## TiCrC2 (titanium chromium carbide) [R-3m, rhombohedral]
PBEsol results
modulus of rigidity: 213 GPa
Young's modulus: 520 GPa

## KAl3Si3O10(OH)2 [Cc]
r2SCAN results
modulus of rigidity: 36 GPa
Young's modulus: 89 GPa
expt.: KAl3Si3O10(OH)2 (muscovite, C2/c): Young's modulus 172.3 GPa; KAl3Si3O10(OH)2 (muscovite, C2/c): shear modulus 32.3 GPa (natural mineral)